Calculated properties

Crystal  Symmetry  System  Functional  Remark  Result
a free-standing (101) film of 12 cation layers cut from polar orthorhombic (Pca21) Hf0.5Zr0.5O2  -  polar axis c, Hf and Zr in alternate planes, with 3 H2O taken up on each face and 1 × (H⁺ taken off on the positive face and H⁺ added on the negative face) per 37 Å² cell  PBEsol on r²SCAN+rVV10 geometries  not checked against measurements; the bare film is only metastable  energy change per cell on H₂O uptake, relative to the bare film (negative if favourable) -9.808 eV
bare Cu(110)  -  ordered monolayer of the phosphonic acid C12H27O3P (R-PO(OH)2 → RPO3H* + ½ H2, R = dodecyl), 3.72 molecules per nm², 1 per cell  r²SCAN+rVV10 on rev-vdW-DF2 geometries  not checked against measurements; a thicker slab binds a little more weakly  energy change per molecule on reaction of the gas with the uncoated surface (negative if energy is released) -3.24 eV
amorphous InZnO_x (In/Zn = 1/2)  -  Zn atom (bonded to 4 O; 3.06 Å from the defect) at an O vacancy (charge +2; the missing O was bonded to 2 In and 2 Zn; nearest metals In at 2.4 Å, Zn at 2.5 Å, Zn at 2.7 Å, In at 2.8 Å and Zn at 2.9 Å)  HSE06 on r²SCAN geometries  such values missed their lab check; a learned potential made the glass; includes a lasting rearrangement of the glass  ⁶⁷Zn quadrupole coupling C_Q (eQV_zz/h) 11.4 MHz
zinc-blende SiGe  F-43m  B on Ge's site next to P on Ge's site, an ordered alloy, charge 0, Cs symmetry, local vibrational mode: the 9th highest of 10, in a phonon gap  DFT (r2SCAN)  -  fraction of the mode's kinetic energy on a Si atom 2.10 Å from the defect's B atom (largest fraction among 3 such atoms) 0.18; kinetic energy fraction of the mode localized on a Si neighbor at 2.12 Å from the defect B 0.15; fractional contribution of the defect's boron atom to the kinetic energy of the mode 0.13; kinetic energy fraction of the mode localized on the 2nd largest contributor of the 3 Si neighbors at 2.10 Å from the defect B 0.13; fraction of the mode's kinetic energy on a Si atom 2.10 Å from the defect's B atom (3rd largest fraction among 3 such atoms) 0.06
Ni3Si  Pm-3m  Ca on Ni's site  PBEsol on r²SCAN geometries  not checked against measurements  defect formation energy of dissolved Ca, chemical potentials fixed by bulk Ca and bulk Ni 3.09 eV
bond scission step SiH₃Cl* → SiH₂Cl* + H* on the Ni/Si-terminated (111) facet of NiSi at an initial coverage of 6.9 Cl* per nm²  -  1.16 nm² surface supercell  r²SCAN+rVV10//rev-vdW-DF2  not checked against measurements; the layer rearranges into a higher form than its reference, and a lower one may exist  reaction energy for separately adsorbed reactants and products -0.29 eV
(10-14) facet of CoCl₂  -  reaction Co(dmae)2* → Co vacancy + Co(dmae)2(g) (dmae = 2-dimethylaminoethoxide) at a top Co atom (originally bonded to 5 Cl), surface unit cell of 1.49 nm²  rev-vdW-DF2//r²SCAN+rVV10  not checked against measurements  desorption energy of the etching product 2.16 eV
gaseous HfH  -  name: hafnium monohydride  binary-encounter-Bethe (BEB) theory on Hartree-Fock orbitals with an ωB97M-V threshold  not checked against measurements; its ionization threshold is unsure  electron-impact ionisation rate coefficient for Maxwellian electrons at kT = 2 eV 1.9e-15 m³/s; electron-impact ionisation rate coefficient for Maxwellian electrons at kT = 3 eV 8.2e-15 m³/s
gas-phase abstraction Ru(CH3)Cp(CO)2 + O → Ru(CH2)Cp(CO)2 + OH  -  -  PW6B95-D3(BJ) on a saddle from the learned potential OrbMol-v2  not checked against measurements; DFT didn't confirm this saddle  triplet-path energy of transition state 2 of 2 relative to the isolated reactants (electronic, no ZPE) -17.6 kJ mol⁻¹
gas-phase ligand-exchange reaction Ti(CH₃)Cl₃ + Al(C₂H₅)₃ → Ti(C₂H₅)(CH₃)Cl₂ + Al(C₂H₅)₂Cl  -  -  r²SCAN-D4//ωB97X-D3(BJ)  not checked against measurements; DFT didn't confirm the whole path; a lower saddle may exist  TS enthalpy at 298 K relative to separated reactants (singlet pathway, step 1 of 2) -24.8 kJ mol⁻¹
amorphous InGaZnO_x (In/Ga/Zn molar ratio 3/2/1)  -  O atom (bonded to 4 In; 3.11 Å from the defect) at interstitial H (charge +1; as a hydroxyl; nearest metals In at 2.6 Å, In at 2.7 Å, In at 2.7 Å, Ga at 2.8 Å and In at 3.0 Å)  DFT (r2SCAN)  such values missed their lab check; a learned potential made the glass  nuclear quadrupole coupling constant C_Q of ¹⁷O -2.32 MHz; η (EFG) 0.18
amorphous In-Zn oxide (In:Zn = 5:1)  -  In atom (bonded to 5 O at 2.05 to 2.28 Å), defect-free, quenched sample 5  DFT (r2SCAN)  such values missed their lab check, which had only other elements; a learned potential made the glass  ¹¹⁵In quadrupole coupling C_Q (eQV_zz/h) -312 MHz; η (EFG) 0.79
diamond (C)  -  substitutional Cr, charge 0, spin 1, about Td symmetry, nucleus: C with 4 C at 1.52 to 1.55 Å, 3.92 Å from the atom with the most spin, mean of 12 alike  hybrid DFT (HSE06)  -  principal ¹³C hyperfine coupling constant of smallest magnitude -0.24 MHz; middle principal component of the carbon-13 HFC tensor (ordered by magnitude) -0.86 MHz; ¹³C hyperfine principal value Azz (largest in magnitude) -1.00 MHz; core-polarization correction to the ¹³C Fermi-contact hyperfine coupling 0.12 MHz
S occupying a subsurface interstitial site under ferromagnetic Co(0001)  -  S in its lowest-energy position at 2.15–4.3 Å depth, 2.1 atoms nm⁻²  r²SCAN+rVV10 on rescaled rev-vdW-DF2 geometries  the same calculation in rev-vdW-DF2 missed its lab check on pure metals; metastable, as a structure with a displaced host atom lies lower  sulfur absorption energy from H₂S gas with release of H₂ gas (positive = endothermic) 2.68 eV; ΔE relative to on-surface S 4.66 eV
COOH adsorbed on Ru(10-15) precovered with 1.8 PhEt per nm²  -  1.69 nm² cell, PhEt: ethylbenzene  optB88-vdW//rev-vdW-DF2  the same calculation in rev-vdW-DF2 missed its lab check on clean surfaces  E_f [H₂O(g)/CH₄(g)/H₂(g) reference] 0.64 eV
bare CoSi₂(111) slab whose topmost trilayer is Si–Co–Si  -  P atom (bonded to 3 Si and Co of the surface) of reacted PCl3 (split into P (on Co and Si), 2 × Cl (on Si) and Cl (on Co and Si)), adsorbate coverage of 0.91 per nm²  r²SCAN ΔSCF on r²SCAN+rVV10 geometries  not checked against measurements; other products may be lower  work-function-corrected P 2p3/2 binding energy shift vs. P with 3 bonded Cl neighbours in PCl₃ vapour (Φ of the adsorbate-free surface added) -5.33 eV; phosphorus 2p3/2 chemical shift (initial-state part, relative to phosphorus bonded to 3 Cl in PCl₃ vapour, after adding the work function of the surface without adsorbates) -1.61 eV; final-state (FS) term of the P 2p3/2 CLS (ref. P bound to 3 Cl in PCl₃ gas, adsorbate-free surface WF added) -3.72 eV
m-ZrO₂  -  pair made of substitutional N on the O site and substitutional Mg on the Zr site, charge +3, at a 3-fold site of O, C1 symmetry, local vibrational mode: the highest of 3  HSE06 at r²SCAN's lattice  its lab check passed, but had no case like this  harmonic frequency 1402 cm⁻¹
CCCC(C)O* → CCCCC* + O* on θ-CuAl₂(101) (Al/Cu-terminated)  -  -  r²SCAN+rVV10//rev-vdW-DF2  the same calculation in rev-vdW-DF2 missed its lab check; the surface itself rearranges  activation energy (Ea) relative to the adsorbed reactant state 0.89 eV
amorphous InGaO_x (In/Ga = 3/1)  -  O vacancy holding one H (charge 0; with one electron trapped on metals)  DFT (r2SCAN)  not checked against measurements; a learned potential made the glass; such forms are almost never the stable ones; some sites may ionize in a larger cell  σ of the entire EPR pattern (In, Ga and H hfs), avg. of 6 sites 322.3 mT; second-moment width √M2 of the whole EPR spectrum from In, Ga and H hyperfine couplings (lowest of 6 sites) 70.5 mT; square root of the second central moment of the full In, Ga and H EPR hyperfine pattern, maximum over 6 sites 654.9 mT; spread in overall ESR rms width from combined In, Ga and H hfs (1σ over 6 sites) 220.6 mT
cubic BN  -  substitutional Si on the B site, charge 0, spin 1/2, about C3v symmetry, nucleus: B with 4 N at 1.55 to 1.57 Å, 2.58 Å from the atom with the most spin, mean of 3 alike  DD-PBE0 on HSE06 geometries  this charge is never the stable one; the cell is far too small for this state  isotropic component of the boron-11 hyperfine interaction -0.34 MHz; axial part b of the boron-11 hyperfine tensor (where A∥ = a + 2b) 0.69 MHz; nuclear quadrupole coupling constant of ¹¹B 0.51 MHz; atomic spin population (Voronoi partitioning) 0.015 electrons
HfS₂-supported HfSSe layer (S-Hf-Se bottom to top) in AbC AbC registry  -  bottom-up stacking notation, uppercase anions, strained into a commensurate 1×1 cell  HSE06-D3(BJ) on r²SCAN+rVV10 geometries  not checked against measurements  electrostatic potential offset between vacuum plateaus (top minus bottom) -27.7 mV
HCl-assisted H₂O₂ oxidation of the Si–H bond in Si(SiH₃)(OH)₂-H in water (Si cluster model)  -  3 extra explicit H2O, preassociated etchant at 1 mol/L, multistep oxidation  DLPNO-CCSD(T)/CBS//B3LYP-D4 plus ωB97M-V/SMD solvation  this method missed its lab check  largest free energy barrier at 25 °C measured from the reactants or any preceding minimum 104.2 kJ mol⁻¹; log10 k (Eyring, per bond, k in s⁻¹, 25 °C, 1 M preassociated etchant) -5.5
α-cristobalite SiO₂(101) surface with 4.9 single silanol groups per nm²  -  band of the wag of CH2 bonded to C and N (mixed with the umbrella of CH3 bonded to C; the lower in wavenumber of 2 such; one mode per cell) at the reacting site after the step O-H* + SiMe3(NEt2) → O-SiMe2(NEt2)* + CH4, 1.6 nm² supercell  r²SCAN+rVV10  the product may have lower forms  assigned motion's contribution to the vibrational band 60 %
amorphous GaZnO_x (Ga/Zn = 1/2)  -  Zn atom (bonded to 4 O; 3.47 Å from the defect) at an O vacancy holding one H (charge -1; as H on metal; the missing O was bonded to 1 Ga and 2 Zn; nearest metals Zn at 1.4 Å, Ga at 1.6 Å, Zn at 2.3 Å, Zn at 3.2 Å and Zn at 3.3 Å)  DFT (r2SCAN)  such values missed their lab check; a learned potential made the glass; metals trap two of the electrons, and in HSE06 such forms are almost never as stable as charge +1  ⁶⁷Zn quadrupole coupling C_Q (eQV_zz/h) -18.4 MHz; η (EFG) 0.84
TiSi₂O₆ (amorphous)  -  reaction Ti-O + NH3 → Ti-NH2 + H-O of one molecule with one Ti-O bond, one typical bond, r(Ti–O) = 1.79 Å, CN(attacked Ti) = 4 O, CN(leaving O) = 1 Si + 1 Ti, θ at O = 129° relative to the bond  transition-state theory on r²SCAN+rVV10  not checked against measurements; a learned potential made the glass; other bonds change too; may be several orders of magnitude too high; the search is unsure in glasses with a metal; includes the molecule's move from another atom, where it may react more easily; the attacked bond doesn't fully break; no tunnelling or back reaction  base-10 logarithm of the unimolecular rate constant in s⁻¹ for reaction of the pre-reactive complex at 25 °C -21.7
CH3 adsorbed on Si-terminated PtSi(011) (axes b < a < c) precovered with 4.4 PF3 per nm²  -  1.58 nm² surface supercell  rev-vdW-DF2  this method missed its lab check on clean surfaces; the layer rearranges into a lower form than its reference; an adsorbed state may be short-lived; the search may have missed a lower arrangement of the layer  adsorption energy (negative values indicate binding) -2.85 eV; adsorption energy difference from the bare surface (positive if weaker) 0.18 eV
hydrogen-terminated silicon (110) with one Si-H bond per top-layer atom  -  etch step (*Si)(*SiH)SiF2 + HF(g) + HF(g) → (*Si)SiF3 + *SiH2 + HF(g) (HF breaking the Si-Si chain bond, with a second HF as the proton's relay; once the site has reacted with 1 HF), 1.25 nm² supercell  r²SCAN+rVV10  its k-points omit Γ, so the gap may be too wide  slab valence band maximum (VBM) including surface states, relative to vacuum, before reaction -5.50 eV; slab LUMO energy vs. vacuum before the reaction step -3.45 eV
monoclinic (P21/c) HfO2 with La on 6.25% of the cation sites and compensating vacancies on 1.56% of the O sites  -  clamped to the polar phase's (111) plane at +3% biaxial strain, in its own lowest orientation, one quasi-random Hf30La2O63 cell  DFT (PBEsol)  not checked against measurements  shortest pseudocubic lattice parameter 4.994 Å; middle pseudocubic lattice parameter 5.160 Å; largest pseudocubic lattice parameter 5.343 Å
the transition state of the gas-phase ligand exchange Sb(N(CH3)2)3 + Zn(C2H5)2 → Sb(N(CH3)2)2(C2H5) + Zn(N(CH3)2)(C2H5)  -  singlet path  ωB97X-D3(BJ)  -  imaginary frequency magnitude 116 cm⁻¹; nitrogen–zinc interatomic distance for the additional bond joining the reactants 2.11 Å; Mayer bond order of the additional N–Zn bond between the two reactants 0.34; sum of Hirshfeld charges on the atoms of the first reactant -0.07 e
amorphous InGaZnO_x (In/Ga/Zn molar ratio 2/1/1)  -  In atom (neighbours O at 2.15, 2.15, 2.18, 2.25 and 2.39 Å; H at 1.84 Å; nearest metal Zn at 3.22 Å; 1.84 Å from the defect) at interstitial H (charge -1; as H on metal; nearest metals In at 1.8 Å, Ga at 1.9 Å, Ga at 2.7 Å, Ga at 3.2 Å and In at 3.2 Å)  r²SCAN ΔSCF  not checked against measurements; a learned potential made the glass; the structure isn't a minimum in HSE06; usually not the lowest form at this charge; includes a lasting rearrangement of the glass; without the cell's charged background, about 0.2 eV higher per unit of positive charge  indium 3d core-level binding energy minus its mean value in the film without defects -0.01 eV
bare θ-TaN(0001), ending in Ta  -  ordered monolayer of the phosphonic acid C10H6F17O3P (R-PO(OH)2 → RPO3H* + ½ H2, R = 1H,1H,2H,2H-perfluorodecyl)  r²SCAN+rVV10 on rev-vdW-DF2 geometries  not checked against measurements; the uncoated surface has a lower, rebuilt form; a small difference, which magnifies errors; at one density or more, a head's P has sunk onto the metal, so it's no plain phosphonate; at one density or more, a packing that reacted further is lower, so the layer may not last; at one density or more, a proton has passed between the heads, so the equation gives their average form  energy change per molecule added on taking the packing density from 3.36 to 3.84 per nm² (negative if energy is released) -7.9 eV
4H-SiC  P6₃mc, No. 186  pair made of a Si-on-C antisite and substitutional Mg on the Si site, 4H polytype, charge -1, spin 1/2, on the quasi-cubic site of C and the quasi-cubic site of Si, about C3v symmetry, nucleus: C with 4 Si at 1.87 to 1.90 Å, 3.26 Å from the atom with the most spin, mean of 3 alike  hybrid DFT (HSE06)  -  principal ¹³C hyperfine coupling constant of smallest magnitude 11.7 MHz; middle principal component of the carbon-13 HFC tensor (ordered by magnitude) 12.0 MHz; ¹³C hyperfine principal value Azz (largest in magnitude) 19.9 MHz; core-polarization correction to the ¹³C Fermi-contact hyperfine coupling -2.57 MHz